First-principles data

Na3LuBr6 (R3) by WC → formation energy -1.9 eV per atom
Mg2AgInS4 (I-42m) by r2SCAN meta-GGA → calculated band gap 2.2 eV
NaIn2GaI4 (P2/m), -0.75% uniaxial strain along [001] by TPSSh → calculated band gap 1.9 eV
monoclinic strontium lead oxide (Sr2PbO4) (P21/m) by r2SCAN+rVV10 → electron effective mass 0.51 electron masses
cubic BaMoO3, [001] axis strained uniaxially by -1% by DFT (PBEsol) → volume 13 Å³ per atom
NbNiPd (I4mm) by HSE06 hybrid DFT → density of states within about 0.2 eV of the Fermi level 0.380 states/eV per atom, mean Fermi velocity 5.179 10⁵ m/s, shear modulus (Hill average) 65.26 GPa, Young's modulus (Hill average) 177.7 GPa, Poisson's ratio (Hill average) 0.361
rhombohedral sodium gallium indium bromide (NaGaIn2Br6) (R-3) by r2SCAN+SOC → hole mass (harmonic mean over directions) 2.241 m_e
hexagonal Sr-Zn compound SrZn5 (P6/mmm) by DFT-LDA (remark: doubtful) → density of states within about 0.2 eV of the Fermi level 0.318 states/eV per atom
trigonal magnesium mercury zinc selenide (Mg2HgZn3Se6) (P3m1) by SevenNet-l3i5 (machine-learned potential) → volume 26 Å³ per atom
monoclinic Al3GaN2PAs (Cm) by HSE06 hybrid DFT → calculated band gap 0.0 eV
trigonal Zr3S5Te (P3m1) by r2SCAN+SOC → density of states within about 0.2 eV of the Fermi level 0.196 states/eV per atom
monoclinic Mg-Ag-Pd-Sn compound Mg2Ag2PdSn (Cm) by PET-MAD-S 1.6 (machine-learned potential) → highest zone-centre vibration of the computed cell 260.3 cm⁻¹, energy of mixing from Mg2Pd3Sn and Mg2Ag3Sn in the P-3m1 structure -4.049 meV/atom
triclinic manganese platinum sulfide (MnPtS4) (P-1) by DFT-LDA → largest spin moment on one atom 2.886 μB
SrZrO3 (R-3c) by r2SCAN+D3(BJ) → lowest optical phonon at the zone centre (negative if imaginary) -41.11 cm⁻¹, mean electronic relative permittivity 4.239, long-wavelength refractive index (mean over directions) 2.059, birefringence (extraordinary less ordinary index) -0.030
GaAl3PAs3 (Amm2), +3% biaxial strain in the (001) plane by HLE17 → calculated smallest direct gap 1.315 eV
orthorhombic zirconium lead oxide (Zr3PbO8) (C222) by r2SCAN meta-GGA → formation energy -3.0 eV per atom